DFT results

| compound | system | method | remark | result |
|---|---|---|---|---|
| vacuum-separated HfO2 (101) slab containing 6 cation planes and constructed from the tetragonal structure (space group P42/nmc) | indexed using lattice parameters 3.6, 3.6 and 5.2 Å, nothing adsorbed, 2 Lu-for-Hf substitution(s) with 1 O vacancy per 45 Å² cell, dopants at the film center | r²SCAN+rVV10 | not checked against measurements; includes the doped film's leaving its phase; the k-mesh can miss a band edge; 4f levels left out | IE (higher-E_vac face) 6.74 eV; IP (surface with the lower vacuum level) 6.50 eV; χ (face with higher E_vac) 2.40 eV; E_EA on the low-vacuum-level side of the slab 2.16 eV; calculated energy gap (counting any surface states) 4.34 eV |
| freestanding (101)-oriented Hf0.5Zr0.5O2 thin film 8 cation layers thick, cut from the ferroelectric orthorhombic Pca2_1 phase | polar axis c, Hf and Zr in alternate planes, at -3% biaxial strain, with 1 × (OH⁻ added on the positive face and H⁺ added on the negative face) per 35 Å² cell | one-shot HSE06 on r²SCAN+rVV10 orbitals and geometries | not checked against measurements; sensitive to the arrangement of H; the k-mesh can miss a band edge | ionization energy at the positive polar face 6.93 eV; IE of the P⁻ face 6.93 eV; electron affinity (EA) on the face with positive polarisation charge 1.58 eV; E_ea (negatively polarised face) 1.58 eV; calculated energy gap (counting any surface states) 5.35 eV |
| free-standing HfO2 slab (parent phase: monoclinic P21/c, orientation: (-101), cation layers: 12) | unpassivated | r²SCAN+rVV10 | not checked against measurements; the k-mesh can miss a band edge | two-surface average ionization energy (IE) 6.88 eV; electron affinity averaged over both surfaces 2.40 eV; calculated energy gap (counting any surface states) 4.49 eV |
| I41/amd TiO2 (anatase) as a freestanding (101) slab 3 cation layers thick | unpassivated | HSE06 on r²SCAN+rVV10 geometries | this method missed its lab check; the k-mesh can miss a band edge | ionization energy from the bulk VBM averaged over both surfaces 8.50 eV |
| vacuum-separated ZrO2 (101) slab containing 5 cation planes and constructed from the tetragonal structure (space group P42/nmc) | Miller indices referred to a 3.6 × 3.6 × 5.2 Å cell, NH substituted for O, 2 per 45 Å² surface cell on each side | one-shot HSE06 on r²SCAN+rVV10 orbitals and geometries | not checked against measurements; sensitive to the arrangement of H; the k-mesh can miss a band edge | two-surface average ionization energy (IE) 6.08 eV; electron affinity averaged over both surfaces 1.54 eV; calculated energy gap (counting any surface states) 4.55 eV |
| free-standing (110) film of 11 cation layers cut from zinc blende (F-43m) ZnO | Miller indices referred to a 4.5 × 4.5 × 4.5 Å cell, clean surface | r²SCAN+rVV10 | the same calculation in HSE06 missed its lab check; the k-mesh can miss a band edge | ionization energy from the bulk VBM averaged over both surfaces 6.20 eV |
| a free-standing (110) film of 10 cation layers cut from rock salt (Fm-3m) MgO | 2×2 cell, with 2 × (O replaced by 2 F) on each face per 50 Å² cell | one-shot HSE06 on r²SCAN+rVV10 orbitals and geometries | not checked against measurements; the k-mesh can miss a band edge | two-surface average ionization energy (IE) 8.17 eV; electron affinity averaged over both surfaces 2.63 eV; calculated energy gap (counting any surface states) 5.54 eV |
| substrate-free film of 10 cation layers cut parallel to (11-20) from a wurtzite-type GaN crystal (P63mc) | 3 H2O adsorbed on each surface per 29 Å² cell | one-shot HSE06 on r²SCAN+rVV10 orbitals and geometries | not checked against measurements; some molecules are loosely bound and turn easily; sensitive to the arrangement of H; the k-mesh can miss a band edge | IE (higher-E_vac face) 6.52 eV; IP (surface with the lower vacuum level) 6.42 eV; χ (face with higher E_vac) 3.01 eV; E_EA on the low-vacuum-level side of the slab 2.91 eV; calculated energy gap (counting any surface states) 3.51 eV |
| vacuum-separated HfO2 (101) slab containing 6 cation planes and constructed from the tetragonal structure (space group P42/nmc) | indexed on a 3.6 × 3.6 × 5.2 Å cell, 1×2 cell, bare, doped with 2 Y for Hf and 1 O vacancy per 89 Å² cell, dopants in the middle layers | r²SCAN+rVV10 | not checked against measurements; the doped film is only metastable; the k-mesh can miss a band edge | IE (higher-E_vac face) 7.06 eV; IP (surface with the lower vacuum level) 6.87 eV; χ (face with higher E_vac) 2.50 eV; E_EA on the low-vacuum-level side of the slab 2.31 eV; calculated energy gap (counting any surface states) 4.56 eV |
| free-standing HfO2 slab (parent phase: monoclinic P21/c, orientation: (001), cation layers: 6) | 2×1 cell, bare, doped with 1 Si for Hf per 53 Å² cell, dopants in the second cation layer | r²SCAN+rVV10 | not checked against measurements; the k-mesh can miss a band edge | IE (dopant-side face) 7.18 eV; ionization energy (IE) on the side opposite the dopants 7.41 eV; dopant-side electron affinity 2.99 eV; electron affinity (EA) at the face farther from the dopants 3.22 eV; calculated energy gap (counting any surface states) 4.20 eV |
| substrate-free film of 3 cation layers cut parallel to (0001) from a wurtzite-type AlN crystal (P63mc) | 2×2 surface unit cell (33 Å²) with 3 each of OH⁻ and H⁺ adsorbed on the positive and negative sides, respectively | r²SCAN+rVV10 | the same calculation in HSE06 missed its lab check; sensitive to the arrangement of H; the k-mesh can miss a band edge | IP (bulk VBM, P⁺ surface) 5.48 eV; ionization energy from the bulk VBM at the negative polar surface 4.64 eV |